| Compound | Symmetry | Method | Remark | Result |
|---|---|---|---|---|
| ZrMnAs | I4/mmm | r2SCAN | - | net magnetic moment μ 0.00 Bohr magnetons per atom |
| NiGe | C2/m, monoclinic | r2SCAN | - | distance between the nearest nickel and germanium atoms 2.37 Å |
| AlScPb2Se5 | Cmc21, orthorhombic | r2SCAN+rVV10 | - | V_zz(Sc) 0.24 ×10²¹ V/m²; asymmetry parameter of the electric field gradient at Sc 0.41; magnitude of C_Q(Sc) 1.28 MHz; highest nuclear quadrupole resonance frequency of scandium 0.271 MHz; V_zz(Al) -1.18 ×10²¹ V/m²; asymmetry parameter of the electric field gradient at Al 0.35 |
| Cu2Er2O5 | Pna21, orthorhombic | r2SCAN | 4f levels left out | energy above hull (E_hull) 30 meV/atom; theoretical density 7.86 g/cm³; net magnetic moment excluding 4f moments 0.00 μB per formula unit |
| Zr5CAs3 | P63/mcm | r2SCAN | - | bare Drude plasma energy 2.51 eV; unscreened plasma energy (minimum over polarisation directions) 2.01 eV; position of the lowest plasmon resonance 19.20 eV; solar energy absorption of an opaque layer 44 %; visible light transmittance of a 10 nm film 24 %; width of the photon-energy range with hyperbolic dispersion 0.00 eV |
| PbLaAgTe3 | P21/m | r2SCAN+rVV10 | - | energy above hull (E_hull) 35 meV/atom; cohesive energy 3.95 eV atom⁻¹; theoretical density 7.17 g/cm³; formation energy per atom including spin-orbit coupling -0.912 eV atom⁻¹ |
| IrTi6N4 | Cmcm, orthorhombic | r2SCAN | - | intraband plasma frequency 3.22 eV; root-mean-square Fermi velocity 2.97 ×10⁵ m/s; ρ_0λ product 15.4 ×10⁻¹⁶ Ω m²; smallest intraband plasma frequency 2.71 eV; Drude plasma energy (maximum over directions) 3.70 eV; resistivity × MFP along the best axis 12.6 ×10⁻¹⁶ Ω m² |
| SnIr3Mg2 | P-3m1, trigonal | r2SCAN | - | C_abs/V of a small sphere in water (400–700 nm) 18 μm²/μm³; C_abs/V of a small sphere in water (700–1350 nm) 7.5 μm²/μm³ |
| C11H14BrNO3S | P-1, triclinic | HSE06 | - | computed VBM–CBM gap 4.75 eV |
| Cs3As2Cl9 | P-3m1, trigonal | r2SCAN+rVV10 | - | distance between the nearest arsenic and chlorine atoms 2.34 Å; distance between the nearest cesium and chlorine atoms 3.58 Å |
| MgZr2Ta | Cmmm | r2SCAN | - | distance between the nearest zirconium and tantalum atoms 2.93 Å; NN Mg–Mg separation 3.00 Å |
| AgTeF5 | C2/c, monoclinic | r2SCAN | - | ΔE(VB1–VB2) 0.50 eV |
| AcMnTeO6 | Cc | HSE06 | - | computed VBM–CBM gap 2.88 eV |
| Au4Ba7O | C2/m, monoclinic | r2SCAN | - | distance between the nearest barium and oxygen atoms 2.44 Å; distance between the nearest barium and gold atoms 3.32 Å |
| GaIrNb6 | Pm-3, cubic | r2SCAN | - | reflectance (λ = 450 nm) 60 %; reflectance (λ = 550 nm) 64 %; reflectance (λ = 633 nm) 68 %; reflectance (λ = 650 nm) 69 % |
| Al2Ag9Sr | I41/amd, tetragonal | r2SCAN | - | V_zz(Sr) 0.43 ×10²¹ V/m²; asymmetry parameter of the electric field gradient at Sr 0.00; magnitude of C_Q(Sr) 3.18 MHz; highest nuclear quadrupole resonance frequency of strontium 0.530 MHz; V_zz(Al) 1.10 ×10²¹ V/m²; asymmetry parameter of the electric field gradient at Al 0.87 |